First-principles data

1. Ru(EtCp)2 adsorbed on hydroxylated monoclinic HfO2(-111), with 2.3 terminal OH, 2.3 bridging OH and 2.3 H2O per nm², coverage 0.76 per nm², intact: r2SCAN+rVV10 d_min(C_ads···Hf_surf), nonbonded 3.37 Å